Simulation summary

Formula, Space group, Case, Functional, Result, experimental value
ScZrPd4, F-43m, -, r2SCAN, electronic density of states near the Fermi level (within about 0.2 eV) 0.791 states/eV per atom, -
TiNbGe2Si2, C2, -, PET-OMat-S (machine-learned potential), frequency of the lowest Γ-point optical mode (negative values denote imaginary frequencies) 131.2 cm^-1, -
14H-carborundum, -, -0.8% biaxial strain in the (0001) plane, PBE0@PBE, computed VBM–CBM gap 3.33 eV, "unstrained SiC (4H, P63mc): band gap = 3.3 eV"
monoclinic ordered LiGa0.5Al0.5O2, C2/m, +2% biaxial strain in the (001) plane, SevenNet-l3i5 (machine-learned potential), strain energy 4.961 meV atom⁻¹; average in-plane stress (tensile positive) 4.356 GPa, -